First-principles data

When tetragonal PtSrZn in P4/nmm is calculated with v2-sregTM, the electronic density of states near the Fermi level (within about 0.4 eV) is 0.380 states/eV per atom.